| crystal | symmetry | case | method | remark | result |
|---|---|---|---|---|---|
| Cu | Fm-3m | W_Cu–P_Cu defect pair, cell with 108 lattice sites, actual separation 3.62 Å, nominal site separation 3.57 Å, 4 mutual host neighbours | DFT (r2SCAN) | this method missed its lab check on indium's pairs in Cu and Ag | binding energy Eb (positive values indicate an attractive interaction) -0.162 eV |
| lone Co atom on a substrate-free h-BN monolayer having a single vacancy at an N site | - | - | HSE06+rVV10 on r²SCAN+rVV10 geometries | the same calculation in r2SCAN+rVV10 missed its lab check | depth of the deepest binding site below the free-atom energy (positive if bound) 3.80 eV; transition-state energy relative to the isolated atom, for passage through the sheet -0.44 eV; energy at the most stable site relative to an adatom on the pristine sheet -3.53 eV; saddle-point energy for permeation through the sheet, relative to an adatom on the pristine sheet -0.18 eV |